Computed values

We ran LDA (VWN) on the (100) surface plane of TaSr2O4 (space group No. 139) (10.0 Å film) (remark: doubtful: it includes the strain energy of another functional's geometry) and found that its specific surface energy is 1.20 J m⁻². When the (11-20) surface of CaAgF3 (space group R3c) (5.9 Å film) is calculated with r2SCAN, the specific surface energy is 0.45 J m⁻². We ran PBEsol on a (11-20)-oriented film of NiBaF6 (about 11 Å thick, with Cl for the outermost F) and found that its net magnetic moment μ is 0.12 μB per atom. When the (11-20) surface plane of SnCdPb3S5 (space group No. 160) (8.2 Å film) is calculated with mBEEF, the computed lowest direct band-gap energy E_dir is 1.804 eV. We ran HSE06 on the (110) surface plane of Cr2Mg2O7 (space group No. 12) (4.9 Å film) (remark: doubtful: it includes the strain energy of another functional's geometry) and found that its specific surface energy is 0.68 J m⁻². We ran r2SCAN on the (11-20) surface plane of Rh3Cr (space group No. 187) (8.0 Å film) and found that its average DOS within approximately ±0.2 eV of the Fermi level is 1.214 states/eV per atom. We ran r2SCAN on a neutral Mg-on-La antisite in MgLa2GeO6 (space group R-3) (30-atom cell) and found that its total spin moment ms of the cell is 1 Bohr magnetons and its largest local magnetic moment (spin contribution) is 0.123 Bohr magnetons. When the (010) surface plane of Zn3CdS3Se (space group No. 8) (3.9 Å film) is calculated with HSE06, the electron affinity (EA) is 3.04 eV.